According to SevenNet-0 (machine-learned potential), LaHfNbO6 (P-31c, No. 163) has a formation energy from the elements of -3.23 eV/atom.

According to r2SCAN, Ta5Rh2 (I4/mmm, No. 139) has a formation energy from the elements of -0.26 eV/atom.

According to PBEsol, HfRuN2 (Pmma) (remark: doubtful: two programs disagree under PBEsol) has a formation energy from the elements of -0.68 eV/atom.

At the r2SCAN level, PtAl4Ga (P4/mmm, No. 123) shows a formation energy from the elements of -0.54 eV/atom.

At the r2SCAN level, In2BP3 (I-4m2, No. 119) (remark: doubtful: it includes the strain energy of another functional's geometry) shows a formation energy from the elements of -0.04 eV/atom.

At the r2SCAN+D4 level, BaAu2Te2 (P-3m1, No. 164) (remark: doubtful: it includes the strain energy of another functional's geometry) shows a formation energy from the elements of -0.80 eV/atom.

According to PBEsol, La4N2Se3 (C2/c, No. 15) has a formation energy from the elements of -1.88 eV/atom.

According to LDA, Hg4ZnSTe4 (Cm) (remark: doubtful: it includes the strain energy of another functional's geometry) has a formation energy from the elements of -0.20 eV/atom.